Q: What does HSE06 hybrid DFT give for the (O_N–Mn_Ga) defect complex in GaN (gallium nitride) (charge +1, spin 2, about Cs symmetry, nucleus: Ga with 4 N at 1.94 to 1.98 Å, 3.13 Å from the atom with the most spin, mean of 2 alike)?
A: The ⁶⁹Ga quadrupolar coupling constant CQ is 10.3 MHz, the EFG asymmetry (Vxx − Vyy)/Vzz is 0.55, the atomic spin population (Voronoi partitioning) is 0.002 electrons and the local s-channel spin population (PAW-sphere projection) is 0.002 electrons.